Simulation summary

tungsten disilicide contact on silicon(001), with Bi segregated at the interface by r²SCAN → interfacial energy 1.84 J/m^2
interface of lead hafnate with Ca0.5Pb0.5SnO3 (substrate: Ca0.5Pb0.5SnO3(001)) by a dielectric-dependent hybrid with spin–orbit coupling (remark: this method failed a lab check: barrier for electrons) → CBO (second layer − the first layer) 0.234 eV
Pb(111) on NaCl(110) (rock salt structure) by r²SCAN+rVV10 (remark: this method failed a lab check: a work of adhesion's change between two substrates) → W_sep 0.28 J/m^2, min(W_sep, 2γ_metal) 0.28 J/m^2, θc 113 deg
I41md NbP(101) on P-4m2 InGaAs2(100) [zincblende (110)] by r²SCAN+rVV10 (remark: this method failed a lab check: work of separation) → W_sep 1.72 J/m^2
cadmium selenide (111)A [F-43m]/ferric oxide (0001) [R-3c] by r²SCAN+rVV10 → W_sep 1.02 J/m^2, shortest nearest-neighbour distance across the interface 2.34 Å, interface dipole potential step ΔV 1.04 eV
tungsten disilicide (101) [I4/mmm]/SrZn2As2(10-11) [P-3m1] by r²SCAN+rVV10 (remark: this method failed a lab check: work of separation) → W_sep 1.23 J/m^2
boron nitride (0001) [P63/mmc]/nickel(111) [Fm-3m] by r²SCAN+rVV10 (remark: this method missed its lab check) → out-of-plane electronic dielectric constant of the film 2.74
Ni2In3(0001) [P-3m1]/silver chloride (111) [Fm-3m] by r²SCAN+rVV10 (remark: this method failed a lab check: work of separation) → W_sep 1.24 J/m^2
Ca3VN3(001) [Cmcm]/aluminum phosphide (110) [F-43m] by r²SCAN+rVV10 with HSE06 band edges → VBO (film − the substrate) 0.55 eV, CBO (film − the substrate) 0.19 eV
YNiSb(110) [F-43m]/gallium arsenide (110) [F-43m] by r²SCAN+rVV10 → W_sep 1.35 J/m^2, shortest nearest-neighbour distance across the interface 2.39 Å, interface dipole potential step ΔV -0.99 eV
Ti5Si3 on Si(110), with segregated Te by r²SCAN → interfacial energy 0.68 J/m^2
CdCu–amorphous hafnium oxide interface by r²SCAN (remark: a learned potential made the glass; this method failed a lab check: effective work function on HfO₂) → eWF 3.870 eV
Ba4As2O(001) [I4/mmm]/LiRhO2(0001) [R-3m] by r²SCAN+rVV10 → W_sep 1.28 J/m^2, shortest nearest-neighbour distance across the interface 2.41 Å, interface dipole potential step ΔV 2.14 eV
AuSn contact on indium phosphide (110) by r²SCAN with HSE06 band edges (remark: this method failed its lab check) → n-type barrier height 0.46 eV, p-type barrier height 0.87 eV
purple plague contact on Ga2AsSb(110) by r²SCAN with HSE06 band edges (remark: this method failed a lab check: a barrier's change between two contacts on one III–V crystal; this method failed a lab check: a barrier's change between two nitrides or other such compounds on Si or Ge) → n-type barrier height 0.05 eV, p-type barrier height 0.36 eV
Na4OI2(001) [I4/mmm]/InGaAs2(100) [P-4m2] [zincblende (110)] by r²SCAN+rVV10 with HSE06 band edges → VBO (film − the substrate) -0.84 eV, CBO (film − the substrate) 2.32 eV
interface of LaAl0.25Sc0.75O3 with Sr0.5Pb0.5HfO3 (substrate: Sr0.5Pb0.5HfO3(001)) by a dielectric-dependent hybrid with spin–orbit coupling (remark: this method failed a lab check: barrier for electrons) → CBO (second layer − the first layer) -1.194 eV
2D heterostructure molybdenum diselenide/indium monoselenide by r²SCAN+rVV10 with HSE06 band edges → CBO (top layer − the bottom layer) 0.227 eV
strontium sulfide (100) [Fm-3m]/SiGe(110) [F-43m] by r²SCAN+rVV10 with HSE06 band edges → VBO (film − the substrate) -2.40 eV, CBO (film − the substrate) 0.00 eV
LaCd(110) [Pm-3m]/lanthanum aluminate (110) [Pm-3m] by r²SCAN+rVV10 (remark: this method failed a lab check: work of separation) → W_sep 2.04 J/m^2
crystalline HfW on amorphous Al2O3 with 7 O/nm² between them by r²SCAN (remark: a learned potential made the glass) → electrode work function (WF) after interface cleavage 4.106 eV, rigid work of separation 2.796 J/m^2
Zn in place of Al or Ga at the interface of Al0.5Ga0.5As on GaAs(001), 1.56×10¹⁴ per cm² by r²SCAN → interface segregation energy with respect to a bulk-like site in GaAs 0.03 eV, interface segregation energy with respect to a bulk-like site in Al0.5Ga0.5As -0.12 eV, partitioning energy (bulk Al0.5Ga0.5As minus bulk GaAs) 0.15 eV
TaPd2 contact on 6H-SiC(000-1) by r²SCAN with HSE06 band edges (remark: this method failed its lab check) → n-type barrier height 0.86 eV, p-type barrier height 2.04 eV
Nb5Te4(110) [I4/m] on yttrium oxide (110) [Ia-3] by r²SCAN+rVV10 with HSE06 band edges (remark: this method failed a lab check: a barrier's change between two metals on one substrate) → n-type barrier height 2.06 eV, p-type barrier height 3.62 eV